rhombohedral Cd4HgSSe4 [#160] (-0.8% biaxial strain in the (0001) plane) was studied in Stillinger-Weber (force field) (remark: without LO-TO splitting), where its highest zone-center phonon equals 361 cm⁻¹.
Within PET-OMat-S (machine-learned potential), trigonal Hg4Mg2Se5Te [#156] is found to have an elastic constant C44 of 12.45 GPa, a Poisson's ratio (Hill average) of 0.343, a longitudinal speed of sound in a polycrystal of 3.062 km/s, a transverse speed of sound in a polycrystal of 1.497 km/s and an elastic Debye temperature of 160.2 K.
Within r²SCAN, trigonal PSe2Y3 [#164] (on the lattice of Y3PS2) is found to have a calculated band gap of 0.00 eV.
Within r²SCAN, paramontroseite O2V (+2% biaxial strain in the (001) plane, other dimensions held) is found to have a mean distance to the nearest neighbour of 1.858 Å, a shortest distance from V to its first shell of neighbours of 1.850 Å and a longest distance from V to its first shell of neighbours of 2.078 Å.
Within vdW-DF2, cubic MgNi2Zr [#225] (+0.75% shear strain between [001] and [110]) is found to have a lowest optical phonon at the zone centre (negative if imaginary) of 110.6 cm⁻¹.
Within r²SCAN, tetragonal Ga4Sb2SnTe [#121] is found to have a volume of 29.4 Å³ per atom.
orthorhombic N3Ta2Zr [#46] (on the lattice of Ta2NbN3) was studied in r²SCAN, where its density of states within about 0.4 eV of the Fermi level equals 0.235 states/eV per atom.
Within MACE-MPA-0 (machine-learned potential), monoclinic AlCsS2 [#15] (+1.6% uniaxial strain along [010]) is found to have a volume of 32.6 Å³ per atom.
Within GGA-PBEsol, W8Hg [I4/mmm] (+3.6% uniaxial strain along [001], other dimensions held) is found to have a density of states within about 0.2 eV of the Fermi level of 0.777 states/eV per atom, an energy relative to the unstrained cell of 27.61 meV/atom and a uniaxial stress, positive in tension of 14.71 GPa.
Within GGA-PBEsol, tetragonal CuFe2MnN [#123] is found to have a bulk modulus of 222 GPa.
CaNb2O6 [C2/m] was studied in GGA-PBEsol, where its elastic Debye temperature equals 469.1 K.
Within GGA-PBEsol, monoclinic HfKO3 [#12] is found to have a formation energy of -2.59 eV per atom.
tetragonal ordered Ta0.375Nb0.625 [#123] was studied in r2SCAN+D3(BJ)+SOC, where its volume equals 17.7 Å³ per atom.
Within GFN1-xTB (tight binding), trigonal ordered Sn0.25Ge1.75C [#156] (+1% uniaxial strain along [11-20], other dimensions held) is found to have a density of states within about 0.4 eV of the Fermi level of 0.133 states/eV per atom, an energy relative to the unstrained cell of 0.767 meV/atom and a uniaxial stress, positive in tension of 1.576 GPa.
tetragonal Ba2Lu2O5 [#123] was studied in r²SCAN, where its electron effective mass equals 0.68 electron masses.
Within GGA-PBEsol, tetragonal MoSbSi [#129] is found to have a bulk modulus of 150 GPa.
cubic AlN [#216] (+1.5% uniaxial strain along [111]) was studied in r²SCAN, where its calculated band gap equals 3.87 eV. When unstrained AlN (zinc blende, F-43m) is measured, the band gap is 5.34 eV (indirect).
Within SOGGA, tetragonal CaIr3Sc2 [#123] is found to have a lowest optical phonon at the zone centre (negative if imaginary) of 80.03 cm⁻¹.
tetragonal InO [#139] was studied in GGA-PBEsol, where its formation energy equals -1.40 eV per atom.
PbGe3Te8 [P422] was studied in r2SCAN+SOC (remark: doubtful: it includes the strain energy of another functional's geometry), where its formation energy equals 0.08 eV per atom.
Within PET-OMAD-S (machine-learned potential), orthorhombic AgAuCaCdMg [#20] (on the lattice of CaMgAgAuZn) (remark: without LO-TO splitting) is found to have a highest zone-center phonon of 273 cm⁻¹.
orthorhombic Ge3SeTe2 [#71] was studied in GGA-PBEsol (remark: without LO-TO splitting), where its highest zone-center phonon equals 144 cm⁻¹.
Within r²SCAN, TaV2C3 [P4/nmm] (on the lattice of TaNb2C3) is found to have a density of states within about 0.4 eV of the Fermi level of 0.644 states/eV per atom.
Sn2Ge3C [P3m1] (-1.2% biaxial strain in the (10-10) plane) was studied in r²SCAN, where its lattice constant c equals 9.768 Å, its density equals 5.856 g/cm³, its mean distance to the nearest neighbour equals 2.280 Å, its shortest distance from Ge to its first shell of neighbours equals 1.989 Å, its longest distance from Ge to its first shell of neighbours equals 2.536 Å and its strain normal to the (10-10) plane equals 0.757 %.
Within GGA-PBEsol, tetragonal AsMn3Rh [#115] is found to have a calculated band gap of 0.00 eV.
Within MGGAC, hexagonal BrF2Rb [#194] is found to have a hole mass (harmonic mean over directions) of 3.276 m_e.
Within GGA-PBEsol, tetragonal CdSb4Sn2Zn [#82] (remark: without LO-TO splitting) is found to have a highest zone-center phonon of 189 cm⁻¹.
hexagonal AsBCa3O3 [#194] was studied in SevenNet-l3i5 (machine-learned potential), where its volume equals 17.5 Å³ per atom.
trigonal N6Ti5Zr [#164] was studied in GGA-PBEsol, where its phonon-limited resistivity at 300 K equals 16.9 μΩ cm.
rhombohedral BiGaMg2O6 [#146] was studied in PBEsol0, where its calculated band gap equals 3.71 eV.
Within GGA-PBEsol, orthorhombic LaZr3 [#65] is found to have a formation energy of 0.17 eV per atom.
Within rev-vdW-DF2, monoclinic AuCsKSb [#11] is found to have an electron effective mass of 0.37 electron masses.